| formula | symmetry | method | shear modulus [GPa] | Young's modulus [GPa] |
|---|---|---|---|---|
| trigonal Ti2Ag3C | No. 164 | r2SCAN meta-GGA | 51 | 134 |
| tetragonal Ba2CaO2F2 | No. 139 | r2SCAN meta-GGA | 32 | 84 |
| NaHf4N5 | R-3m | r2SCAN+rVV10 | 117 | 289 |
| orthorhombic HfZr3C4 | No. 65 | r2SCAN meta-GGA | 178 | 426 |
| tetragonal Pt4Zn11Al | No. 111 | r2SCAN meta-GGA | 59 | 157 |
| chalcopyrite CdSiAs2 | I-42d | r2SCAN meta-GGA | 35 | 89 |
| rhombohedral Hf2TaW3 | No. 166 | r2SCAN meta-GGA | 90 | 238 |
| hexagonal Zr2CTe | No. 194 | r2SCAN meta-GGA | 96 | 236 |
| Ti4NbN5 | I4/m | r2SCAN meta-GGA | 192 | 475 |
| orthorhombic La2SiO4Te | No. 57 | r2SCAN+rVV10 | 51 | 132 |
| triclinic Cu5GaGe5BO18 | No. 1 | r2SCAN+U | 26 | 69 |
| hexagonal ScGeV2N2 | No. 194 | r2SCAN meta-GGA | 110 | 272 |
| monoclinic Co5Pt7 | No. 8 | r2SCAN meta-GGA | 86 | 229 |
| NiHf2S4 | P-3m1 | r2SCAN meta-GGA | 47 | 117 |
| rhombohedral Pt2GaSi3 | No. 160 | r2SCAN meta-GGA | 34 | 96 |
| CmZnPO | R-3m | r2SCAN meta-GGA | 57 | 145 |
| Ba2CaB6O12 | R-3 | r2SCAN meta-GGA | 26 | 68 |
| tetragonal MgAl2SnN4 | No. 82 | r2SCAN meta-GGA | 95 | 241 |
| rhombohedral UZrN2 | No. 166 | DFT (PBEsol) | 116 | 299 |
| cubic Ti7MoN8 | No. 215 | r2SCAN meta-GGA | 180 | 450 |
| orthorhombic Tb3Co2Ge3 | No. 63 | r2SCAN meta-GGA | 64 | 158 |
| RbKHf4Sb4ON | P4/mmm | r2SCAN meta-GGA | 28 | 68 |
| rhombohedral LaBi7Fe6(BO3)14 | No. 148 | r2SCAN+U | 57 | 149 |
| Lu3Ga5O12 garnet | - | r2SCAN meta-GGA | 92 | 237 |
| hexagonal YIr3Sn2 | No. 183 | r2SCAN meta-GGA | 78 | 199 |
| monoclinic Rb4NaVWO4F8 | No. 8 | r2SCAN+rVV10 | 11 | 30 |
| FeMo2O4 | I41/amd | r2SCAN+U | 41 | 113 |
| triclinic CdIn32Sn8S31 | No. 1 | r2SCAN meta-GGA | 18 | 45 |
| cubic Hf3Co8Ni4 | No. 225 | r2SCAN meta-GGA | 77 | 202 |
| wollastonite-1A (calcium metasilicate) | - | r2SCAN meta-GGA | 51 | 131 |
| Mn2Fe6GeAs7 | Pm | r2SCAN meta-GGA | 73 | 170 |
| monoclinic Sn(OH)F3 | No. 11 | r2SCAN+rVV10 | 34 | 81 |